Computed values

When V_O defect in amorphous InGaZnO4 with a low density of 5.53 g/cm³ (Fermi level at the conduction band edge, relative to ½O2) is calculated with DFT-HSE06 (remark: a learned potential made the glass; not checked against measurements), the formation energy standard deviation among defect sites, charge +2 is 0.62 eV.
When interstitial F in amorphous In-Ga oxide (In:Ga = 1:1) (Fermi level at the conduction band minimum, against ½F2) is calculated with DD-PBE0 (remark: a learned potential made the glass; not checked against measurements), the formation energy standard deviation among defect sites, charge -1 is 0.16 eV.
When N on O's site in amorphous In-Zn oxide (In:Zn = 1:2) (Fermi level at the conduction band minimum, against ½N2 and ½O2) is calculated with DFT-r2SCAN (remark: a learned potential made the glass; not checked against measurements, and a related check on crystals missed), the formation energy standard deviation among defect sites, charge +1 is 0.35 eV and the formation energy standard deviation among defect sites, charge -1 is 0.27 eV.
We ran HSE06 (relaxed in HSE06) on Cl_i in a-In-Ga-Zn-O (In:Ga:Zn = 5:1:3) (Fermi level at the conduction band edge, relative to ½Cl2) (remark: a learned potential made the glass; not checked against measurements) and found that its formation energy standard deviation among defect sites, charge -1 is 0.41 eV.
When F_i in a-In-Ga-Zn-O (In:Ga:Zn = 4:1:1) (Fermi level at the conduction band edge, relative to ½F2) is calculated with HSE06 (relaxed in HSE06) (remark: a learned potential made the glass; not checked against measurements), the formation energy standard deviation among defect sites, charge -1 is 0.24 eV.
When F_i in a-Ga-Zn-O (Ga:Zn = 1:5) (Fermi level at the conduction band edge, relative to ½F2) is calculated with DFT-r2SCAN (remark: a learned potential made the glass; not checked against measurements), the formation energy standard deviation among defect sites, charge -1 is 0.25 eV.
When interstitial O in amorphous In-Ga oxide (In:Ga = 1:2) (Fermi level at the conduction band minimum, against ½O2) is calculated with DFT-HSE06 (remark: a learned potential made the glass; not checked against measurements, and a related check on crystals missed), the formation energy standard deviation among defect sites, charge 0 is 0.28 eV and the formation energy standard deviation among defect sites, charge -2 is 0.33 eV.
When one H substituting for O in amorphous In2O3 (at E_F = E_CBM, against ½O2 and ½H2) is calculated with DD-PBE0 (remark: a learned potential made the glass; not checked against measurements; only 7 of 21 sites gave a value; some of its traps are shallow in r2SCAN, and may ionise in a larger cell), the formation energy standard deviation among defect sites, charge -1 is 0.47 eV.
When missing oxygen atom in amorphous In-Ga-Zn oxide with In, Ga and Zn in the atomic ratio 1:1:2 (Fermi level at the conduction band edge, relative to ½O2) is calculated with DFT-HSE06 (remark: a learned potential made the glass; not checked against measurements; some of its traps are shallow in r2SCAN, and may ionise in a larger cell), the formation energy standard deviation among defect sites, charge 0 is 0.41 eV.
We ran DD-PBE0 on substitutional Cl at the O site in a-InGaZnO with In:Ga:Zn = 4:2:3 (at E_F = E_CBM, against ½Cl2 and ½O2) (remark: a learned potential made the glass; not checked against measurements) and found that its formation energy standard deviation among defect sites, charge +1 is 0.62 eV.
We ran DFT-HSE06 on a single N-for-O substitution in amorphous-phase Ga2O3 (at E_F = E_CBM, against ½N2 and ½O2) (remark: a learned potential made the glass; not checked against measurements, and a related check on crystals missed; a single hole may be bound too weakly) and found that its formation energy standard deviation among defect sites, charge 0 is 0.21 eV.
When missing oxygen atom in amorphous In-Ga-Zn oxide with In, Ga and Zn in the atomic ratio 10:1:1 (Fermi level at the conduction band edge, relative to ½O2) is calculated with DFT-r2SCAN (remark: a learned potential made the glass; not checked against measurements), the formation energy standard deviation among defect sites, charge +2 is 0.62 eV.
When N on O's site in amorphous In-Zn oxide (In:Zn = 2:1) (Fermi level at the conduction band minimum, against ½N2 and ½O2) is calculated with HISS (remark: a learned potential made the glass; not checked against measurements, and a related check on crystals missed), the formation energy standard deviation among defect sites, charge +1 is 0.54 eV and the formation energy standard deviation among defect sites, charge -1 is 0.39 eV.
We ran DD-PBE0 on single hydrogen atom at an oxygen vacancy site in amorphous In-Ga-Zn oxide, cation ratio In:Ga:Zn = 3:1:2 (at E_F = E_CBM, against ½O2 and ½H2) (remark: a learned potential made the glass; not checked against measurements; some of its traps are shallow in r2SCAN, and may ionise in a larger cell) and found that its formation energy standard deviation among defect sites, charge -1 is 0.55 eV.
We ran DFT-HSE06 on substitutional N at the O site in a-InGaZnO with In:Ga:Zn = 1:3:2 (at E_F = E_CBM, against ½N2 and ½O2) (remark: a learned potential made the glass; not checked against measurements, and a related check on crystals missed) and found that its formation energy standard deviation among defect sites, charge +1 is 0.36 eV and its formation energy standard deviation among defect sites, charge -1 is 0.28 eV.
When H_i in a-In-Ga-Zn-O (In:Ga:Zn = 2:1:1) (Fermi level at the conduction band edge, relative to ½H2) is calculated with DFT-r2SCAN (remark: a learned potential made the glass; not checked against measurements), the formation energy standard deviation among defect sites, charge +1 is 0.23 eV and the site-to-site standard deviation of the defect formation energy (q = -1, hydride only for q = -1) is 0.22 eV.
We ran DD-PBE0 on O_i in a-In-Zn-O (In:Zn = 1:1) (Fermi level at the conduction band edge, relative to ½O2) (remark: a learned potential made the glass; not checked against measurements, and a related check on crystals missed) and found that its formation energy standard deviation among defect sites, charge 0 is 0.19 eV and its formation energy standard deviation among defect sites, charge -2 is 0.25 eV.
We ran DFT-r2SCAN on two H trapped at one O vacancy in amorphous In–Ga–Zn–O with an In:Ga:Zn cation ratio of 2:1:3 (at E_F = E_CBM, against ½O2 and ½H2) (remark: a learned potential made the glass; not checked against measurements) and found that its formation energy standard deviation among defect sites, charge +2 is 0.53 eV and its formation energy standard deviation among defect sites, charge 0 is 0.49 eV.
When F_O in amorphous In-Zn oxide (In:Zn = 1:3) (at E_F = E_CBM, against ½F2 and ½O2) is calculated with DD-PBE0 (remark: a learned potential made the glass; not checked against measurements; the sites that gave a value needn't be typical; some sites trap no further electrons; some of its traps are shallow in r2SCAN, and may ionise in a larger cell), the formation energy standard deviation among defect sites, charge -1 is 0.80 eV.
When substitutional N at the O site in a-InGaZnO with In:Ga:Zn = 1:1:4 (at E_F = E_CBM, against ½N2 and ½O2) is calculated with DD-PBE0 (remark: a learned potential made the glass; not checked against measurements, and a related check on crystals missed), the formation energy standard deviation among defect sites, charge +1 is 0.35 eV and the formation energy standard deviation among defect sites, charge -1 is 0.34 eV.
We ran HSE06 (relaxed in HSE06) on vacant O site in amorphous In–Ga oxide (In:Ga = 2:1) (Fermi level at the conduction band edge, relative to ½O2) (remark: a learned potential made the glass; not checked against measurements; some of its traps are shallow in r2SCAN, and may ionise in a larger cell) and found that its formation energy standard deviation among defect sites, charge 0 is 0.45 eV.
When interstitial O in amorphous In-Ga-Zn oxide (In:Ga:Zn = 1:2:1) (Fermi level at the conduction band minimum, against ½O2) is calculated with HISS (remark: a learned potential made the glass; not checked against measurements, and a related check on crystals missed), the formation energy standard deviation among defect sites, charge 0 is 0.23 eV and the formation energy standard deviation among defect sites, charge -2 is 0.39 eV.
We ran DD-PBE0 on interstitial H in amorphous In-Ga-Zn oxide (In:Ga:Zn = 5:1:6) (Fermi level at the conduction band minimum, against ½H2) (remark: a learned potential made the glass; not checked against measurements; some of its traps are shallow in r2SCAN, and may ionise in a larger cell) and found that its formation energy standard deviation among defect sites, charge -1 is 0.43 eV.
When H_i in a-In-Ga-O (In:Ga = 1:5) (Fermi level at the conduction band edge, relative to ½H2) is calculated with HISS (remark: a learned potential made the glass; not checked against measurements), the formation energy standard deviation among defect sites, charge +1 is 0.31 eV and the site-to-site standard deviation of the defect formation energy (q = -1, hydride only for q = -1) is 0.31 eV.